Q: What does PBEsol give for Ru diffusion along the Σ5 (210)[001] symmetric tilt grain boundary in fcc Cu (remark: the same calculation in r2SCAN missed its lab check)?
A: The segregation energy from its most stable site in bulk Cu (negative if bound) is -0.07 eV.

Q: What does PBEsol give for Sn diffusion along the coincidence interface of Cu(111) with C-terminated 3C-SiC(-1-1-1) (coincidence-site match of 13:9 surface cells, θ = 13.9°, SiC strain -1.4%, -1.4%) (remark: the same calculation in r2SCAN missed its lab check; an idealized interface)?
A: The segregation energy from its most stable site in bulk Cu (negative if bound) is -0.25 eV.